First-principles data

Crystal & Space group & Theory & B_0 [GPa] \\
\hline
Na2B12H12 & P21/c & r2SCAN & 14 \\
Sr6YAl(BO3)6 & R-3 & r2SCAN & 93 \\
HoCu4Al8 & I4/mmm & r2SCAN & 115 \\
BaMo₆Se₈ Chevrel phase & - & r2SCAN & 55 \\